Computed values

At the r²SCAN+rVV10 level, Ru(10-11)/B4C(010) (remark: this method failed a lab check: work of separation) shows a separation work of 4.56 J m⁻².
According to r²SCAN+rVV10, FeCo(110)/NdB3O6(10-1) (remark: this method failed a lab check: work of separation) has a separation work of 0.957 J m⁻².
According to r²SCAN+rVV10, CaF2(110)/Gd2O3(110) has a separation work of 2.02 J m⁻², a shortest interatomic distance across the interface of 2.22 Å and a dipole-induced potential shift at the interface of 0.0558 eV.
According to r²SCAN+rVV10, HfSiS(001)/Na2S(110) (remark: this method failed a lab check: work of separation) has a separation work of 0.302 J m⁻².
At the r²SCAN+rVV10 level, hexagonal C(0001)/TlF3(010) (remark: this method failed a lab check: work of separation) shows a separation work of 0.432 J m⁻².
At the r²SCAN+rVV10 level, MgO(100)/Ba2ZnN2(001) shows a separation work of 0.630 J m⁻², a shortest interatomic distance across the interface of 2.34 Å and a dipole-induced potential shift at the interface of 1.80 eV.
At the r²SCAN+rVV10 level, Ru(0001)/SrTe(100) (remark: this method failed a lab check: work of separation) shows a separation work of 1.43 J m⁻².
According to r²SCAN+rVV10, BaNbO3(100)/ScF3(100) (remark: this method failed a lab check: work of separation) has a separation work of 0.674 J m⁻².
According to r²SCAN+rVV10, Im-3m K(100) on Pm-3m KMgF3(100) (remark: this method failed a lab check: work of separation) has a separation work of 0.267 J m⁻².
At the r²SCAN+rVV10 level, SrSe(100)/AlSb(110), coincidence cell 2 shows a separation work of 0.327 J m⁻², a shortest interatomic distance across the interface of 2.54 Å and a dipole-induced potential shift at the interface of -1.08 eV.
According to r²SCAN+rVV10, F-43m ZnS(110) on I41/a AgTcO4(001), fit 2 has a separation work of 0.569 J m⁻², a shortest interatomic distance across the interface of 2.10 Å and a dipole-induced potential shift at the interface of -0.0381 eV.
At the r²SCAN+rVV10 level, MoSe2(0001)/BaWO4(101), coincidence cell 2 shows a separation work of 0.291 J m⁻², a shortest interatomic distance across the interface of 3.12 Å and a dipole-induced potential shift at the interface of 0.331 eV.
According to r²SCAN+rVV10, Au(111)/LiRhO2(0001) (remark: this method failed a lab check: work of separation) has a separation work of 0.894 J m⁻².
According to r²SCAN+rVV10, IrO2(100)/HfN(100), coincidence cell 2 has a separation work of 4.41 J m⁻², a shortest interatomic distance across the interface of 1.96 Å and a Φ(IrO2) − Φ(HfN) of 3.85 eV.
At the r²SCAN+rVV10 level, Nb2AlC(0001)/SrO(100) (remark: this method failed a lab check: work of separation) shows a separation work of 1.08 J m⁻².
According to r²SCAN+rVV10, SrF2(110)/ZnSnP2(110) has a separation work of 0.701 J m⁻², a shortest interatomic distance across the interface of 2.11 Å and a dipole-induced potential shift at the interface of -2.12 eV.